DFT results

| Compound | Case | Functional | Remark | Pseudocubic short-axis length [Å] | Intermediate pseudocubic lattice constant [Å] | Longest pseudocubic lattice parameter [Å] |
|---|---|---|---|---|---|---|
| ZrO2 in the tetragonal P42/nmc phase with 3.12% gallium and 3.12% tantalum substitution on the cation sublattice | stress-free, one quasi-random Zr30GaTaO64 cell | r2SCAN meta-GGA | not checked against measurements | 5.084 | 5.085 | 5.240 |
| ZrO2:Sc,V (9.38 and 9.38 cat%, respectively) in the monoclinic P21/c phase | stress-free, one quasi-random Zr26Sc3V3O64 cell | r2SCAN+rVV10 | not checked against measurements | 5.105 | 5.142 | 5.345 |